DFT results

At the PBEsol level, Ti6CO2 in P-31m shows a bulk modulus of 200 GPa.

At the r2SCAN level, monoclinic ordered Hf0.5Zr2.5C2 in #12 shows a bulk modulus of 164 GPa.

According to r2SCAN, hexagonal La3AgSiS7 in #173 has a bulk modulus of 67 GPa.

According to r2SCAN+rVV10, hexagonal SrCu in #194 has a bulk modulus of 26 GPa.